First-principles data

r²SCAN predicts that Y15CuTi15MoO56 (space group C2) has a formation energy of -3.5 eV atom⁻¹.